Simulation summary

We ran rev-vdW-DF2 on the surface reaction HfCl* ⟶ Hf* + Cl* on the Hf/N-terminated HfN(100) slab (remark: this method missed its lab check) and found that its activation barrier relative to the adsorbed reactant is 0.78 eV.
When the aqueous cleavage of the Si-Si bond of Si(OH)3-SiH2PH2 (a cluster model of phosphorus-doped silicon) by OH⁻ (3 further explicit waters, etchant at 1 mol/L, associative path) is calculated with ωB97M-V/SMD//B3LYP-D4 (remark: this method missed its lab check), the G(reactant complex) − G(separated reactants) at 25 °C is -17.3 kJ mol⁻¹, the ΔG‡(TS1) vs. separated reactants (Si–O formation + H transfer, 25 °C) is 34.9 kJ mol⁻¹, the relative free energy ΔG of the adduct IM1 at 25 °C (separated reactants taken as zero) is 12.0 kJ mol⁻¹, the G(INT2) − G(separated reactants) at 25 °C (bond broken, new group on the center) is -27.8 kJ mol⁻¹, the TS3 free energy referenced to the free reactants (H transfer, 25 °C) is -16.3 kJ mol⁻¹ and the Gibbs free energy of the product complex relative to the separated reactants at 25 °C is -119.7 kJ mol⁻¹.
We ran HSE06 hybrid DFT on interstitial H adjacent to N replacing O (H_{i}–N_{O}) in θ-aluminum oxide (charge -1, spin 1/2, on the O site with 3 Al at a mean 1.83 Å, about Cs symmetry, nucleus: N with 1 H at 1.09 Å and 3 Al at 1.80 to 1.91 Å, part of the defect, 1.09 Å from the atom with the most spin) (remark: this charge is never the stable one) and found that its smallest-magnitude principal value of the ¹⁴N hyperfine tensor is 44.6 MHz, its nitrogen-14 hyperfine interaction tensor eigenvalue with the middle absolute value is 44.6 MHz, its A(¹⁴N) principal value (largest in magnitude) is 64.0 MHz and its core spin-polarisation contribution to the ¹⁴N Fermi contact term is -5.67 MHz.
We ran rev-vdW-DF2 on Mo(111) with one top-layer Mo atom replaced by Rh (remark: this method missed its lab check on pure metals) and found that its substitution energy E_sub (Rh on the Mo site, elemental solid reference states) is -0.60 eV and its E_seg (vs. equivalent site 5.2 Å deep, negative when this site is preferred) is -1.22 eV.
When pyridine adsorbed on GaN(10-10), with one OH on each top Ga and one H on each top N (coverage 1.01 per nm², intact) is calculated with rev-vdW-DF2//r²SCAN+rVV10 (remark: not checked against measurements), the E_slab+ads − E_slab − E_ads,free is -0.61 eV.
When Mn replacing Ga (Mn_{Ga}) in cubic gallium(III) arsenide (charge -1, spin 5/2, about Td symmetry, nucleus: Ga with 4 As at 2.44 to 2.46 Å, 8.03 Å from the atom with the most spin, mean of 12 alike) is calculated with r²SCAN on HSE06 geometries, the spin density integrated over the atom's Voronoi cell is 0.002 electrons.
When Be on a lattice site (Be_{C}) in cubic diamond (carbon) (charge -1, spin 1/2, about C3v symmetry, nucleus: C with 3 C at 1.50 to 1.53 Å and 1 Be at 1.63 Å, 2.72 Å from the atom with the most spin, mean of 3 alike) is calculated with HSE06 hybrid DFT, the isotropic HFCC for ¹³C is 11.6 MHz, the dipolar ¹³C hyperfine coupling constant T (A∥ = a_iso + 2T) is 5.67 MHz, the spin density integrated over the atom's Voronoi cell is 0.040 electrons, the spin-up minus spin-down s occupation in the atom's PAW sphere is 0.002 electrons and the Np↑ − Np↓ in the atom's PAW sphere is 0.027 electrons.
We ran DD-PBE0 on HSE06 geometries on Ge on Si's site next to Si on N's site in β-Si3N4 (space group P63/m) (charge +2, spin 1/2, on the N site with 3 Si at a mean 1.74 Å, about Cs symmetry, nucleus: N with 3 Si at 1.73 Å, 5.39 Å from the atom with the most spin, mean of 2 alike) and found that its a_iso(¹⁴N) is 1.17 MHz, its dipolar hyperfine coupling T of ¹⁴N (A∥ = A_iso + 2T) is 0.28 MHz, its ¹⁴N nuclear quadrupole coupling constant is -2.34 MHz and its spin density integrated over the atom's Voronoi cell is 0.005 electrons.
When the reaction Si3H8(g) → Si3H7* + H* (dissociative adsorption) at the two atoms of one dimer (bare Si and bare Si) on otherwise Cl-covered Si(001)-2×1 (2.36 nm² cell) is calculated with r²SCAN+rVV10 (remark: this method missed its lab check on barriers), the activation energy from the adsorbed state is 0.25 eV, the E(TS) − E(separated reactants) is -0.48 eV, the backward energy barrier is 2.06 eV and the overall barrier Eb (biggest climb from any state to a downstream state in the energy diagram) is 0.25 eV.
When the aqueous [Pb(C6H6O7)(H2O)5] complex (distorted pentagonal pyramidal, singlet, ligand bound by 1 carboxyl O, protonated at alcohol O and carboxyl O; ligand, in any protonation state: citrate) is calculated with B3LYP-D4/C-PCM with no outer waters, the maximum harmonic vibrational wavenumber is 3818 1/cm.
We ran DD-PBE0 on HSE06 geometries on Cu replacing Ge (Cu_{Ge}) in argutite (germania) (charge -2, spin 1/2, about C2h symmetry, nucleus: Ge with 6 O at 1.80 to 1.93 Å, 2.83 Å from the atom with the most spin, mean of 2 alike) and found that its ⁷³Ge NQCC (eQV_zz/h) is -30.3 MHz and its spin density integrated over the atom's Voronoi cell is 0.000 electrons.
We ran r²SCAN+rVV10 on the etch step (*Si)GeCl3 + Cl(g) → *Si• + GeCl4(g) (Cl• breaking the last Ge-Si back bond, from the Ge side; once the site has reacted with 2 Cl2) on Si0.5Ge0.5(100)-(2×1) with one Cl per dimer atom (four-coordinate germanium site, initial bond distances 2.17, 2.17 and 2.17 Å to chlorine and 2.52 Å to silicon, 1.22 nm² cell) (remark: not checked against measurements; includes the strain of a crowded layer; its electronic state is in doubt; one random arrangement of the alloy) and found that its product desorption energy is 0.33 eV.
When a slab model of the orthorhombic Pbcn ZrO2 (010) surface (free-standing, 6 cation layers) (top and bottom surfaces each with 1 H2O added per 26 Å², Miller indices of the 5.0 × 5.6 × 5.2 Å cell) is calculated with HSE06 on r²SCAN+rVV10 geometries (remark: not checked against measurements; the Pbcn crystal isn't quite a minimum; the bare film is only metastable; it may have no barrier to the lower form; sensitive to the arrangement of H; only metastable), the ionization potential change ΔI compared with the bare slab (bulk valence band top to vacuum level, both faces averaged) is 2.54 eV.
We ran RPBE//rev-vdW-DF2 on the reaction Ir(CH2CHCH2)(CO)3* → Ir(CH2CHCH2)(CO)2* + CO* on Ir(111) precovered with 5.6 NH per nm² (1.61 nm² cell) (remark: the layer has a lower arrangement that the search missed; the layer rearranges into a higher form than its reference, and a lower one may exist; the search may have missed a lower arrangement of the layer; the clean surface's value is doubtful; it binds differently on the clean surface) and found that its ΔETS relative to the clean surface (gas-phase reference for both) is 1.39 eV.
We ran PBEsol (partly with r²SCAN force constants) + T-matrix and Boltzmann transport on As replacing O (As_{O}) in indium gallium zinc oxide (ZnInGaO4) (space group R3m) (ordered model, O site with 1 Ga and 3 Zn neighbors, q = -1, defect density 1e20 cm⁻³, without phonon-carrier scattering) (remark: the same calculation in r2SCAN missed its lab check on dopants that give free carriers; the change in the bonds probably reaches beyond the atoms calculated; the real, disordered material conducts heat much less well) and found that its mean phonon-defect scattering rate at 0.5 THz (mass perturbation only) is 0.0047 ns⁻¹, its mean phonon-defect scattering rate at 1 THz (mass perturbation only) is 0.082 ns⁻¹, its mean phonon-defect scattering rate at 1.5 THz (mass perturbation only) is 0.50 ns⁻¹, its mean phonon-defect scattering rate at 2 THz (mass perturbation only) is 2.3 ns⁻¹, its mean phonon-defect scattering rate at 3 THz (mass perturbation only) is 17 ns⁻¹ and its mean phonon-defect scattering rate at 4 THz (mass perturbation only) is 21 ns⁻¹.
We ran r2SCAN meta-GGA on an O vacancy with added H and OH near the interface of SiO2 on the polar faces of 4H-SiC (0.9 Å into the a-SiO2 from interface 1, (0001) Si face of 4H-SiC in contact with SiO2) (remark: one site in one model; this method missed its lab check) and found that its O-H bond length, charge state +1 is 1.009 Å, its harmonic O-H stretch wavenumber, charge state +1 is 2920 1/cm and its harmonic O–²H stretching frequency, charge state +1 is 2126 1/cm.
We ran ωB97M-V/C-PCM//B3LYP-D4 on rupture of the Ti–O bond of Ti(OH)3-OTi(OH)3 (a molecular model of TiO2) on attack by acetic acid in water (3 additional explicit water molecules, 1 M etchant, pathway in which the metal first binds the incoming group) (remark: this method missed its lab check; no saddle was found, so a constrained structure stands in for it; includes the metal's uptake of water; the metal may hold too few waters; forms with a further bridge, which can be much lower, were left out) and found that its G(TS3, Ti-O breaking) − ΣG(isolated reactants) at 25 °C is 28.6 kJ mol⁻¹.
When interstitial O in amorphous In-Ga-Zn oxide (In:Ga:Zn = 4:1:1) (at a site where it rests at charge 0 as a peroxide ion, with O bonded to Ga at 2.00 Å, In at 2.26 Å, Zn at 2.30 Å, and O bonded to Zn at 1.99 Å, Ga at 2.03 Å, In at 2.28 Å) is calculated with r2SCAN meta-GGA (remark: a learned potential made the glass; not checked against measurements, and a related check on crystals missed; one site in one model; includes a lasting rearrangement of the glass), the (0/-2) defect level above the top of the valence band is 0.48 eV.
We ran rev-vdW-DF2 on the band of the antisymmetric Hf-O stretch of O bonded to two Hf (one mode per cell) at the reacting site after the step HfCl3* → HfCl2* + Cl* (earlier: HfCl4 dissociates at its bond to Cl) on adsorbate-free (-111) face of monoclinic-phase HfO2 (supercell cross-section 1.3 nm²) (remark: the product may have lower forms) and found that its mean length of the bonds involved in the stretch is 1.948 Å.
When Si-terminated PtSi(011) with one Si atom in the surface plane replaced by Zr (indexed with b < a < c) is calculated with RPBE on rescaled rev-vdW-DF2 geometries (remark: the same calculation in rev-vdW-DF2 missed its lab check on pure metals), the substitution energy E_sub (Zr on the Si site, elemental solid reference states) is 0.20 eV and the E_seg (vs. equivalent site 5.1 Å deep, negative when this site is preferred) is -0.09 eV.
We ran TASK on a Si vacancy near the interface of a HfO2/SiO2 bilayer on Si0.75Ge0.25(001) strained to match Si (3.1 Å into Si0.75Ge0.25 from interface 1 (top (001) face of Si0.75Ge0.25, in contact with SiO2)) (remark: one site in one model; a metastable level in HSE06; a nearby site is lower; a lower state of another sort isn't counted; the same calculation in HSE06 missed its lab check) and found that its Et − Ev (0/-1), Si0.75Ge0.25 is 0.31 eV.
We ran r2SCAN meta-GGA on Ti replacing Hf adjacent to C replacing O (Ti_{Hf}–C_{O}) in HZO (HfZrO4) (space group Pc) (polar orthorhombic phase, Hf and Zr in alternate (001) planes, charge -2, at a 4-fold site of O, C1 symmetry, local vibrational mode: the only one, mainly a stretch of Ti-C) (remark: its lab check passed, but had no case like this) and found that its change in harmonic wavenumber when the defect's carbon-12 atom is replaced by carbon-13 is -26.8 1/cm and its isotope shift of the harmonic wavenumber for ⁴⁶Ti in place of ⁴⁸Ti at a Ti 1.88 Å from the defect's C is 1.3 1/cm.
When boundary diffusion of H in hcp Ru along the (10-12)[1-210] symmetric tilt boundary is calculated with r2SCAN meta-GGA (remark: this method missed its lab check), the sum of migration energy along [1-210] and any defect formation energy is 0.29 eV, the sum of migration energy along [10-1-1] and any defect formation energy is 0.76 eV, the activation energy in the easiest direction minus the bulk value is -0.23 eV and the difference between grain-boundary and bulk activation energies plus segregation energy (lowest-barrier direction) is -0.32 eV.
When Si–Si hydrolysis of SiHF2-SiH3 (silicon cluster model, aqueous, H3PO4-assisted) (microsolvated by 3 extra waters, 1 mol/L etchant, associative route) is calculated with r²SCAN-D4/SMD//B3LYP-D4 (remark: this method missed its lab check), the ΔG‡ at 25 °C (maximum rise in G from the reactants or any prior minimum) is 88.9 kJ mol⁻¹ and the log10 of the pseudo-first-order Eyring rate constant per bond in s⁻¹ at 25 °C and 1 mol/L etchant is -2.8.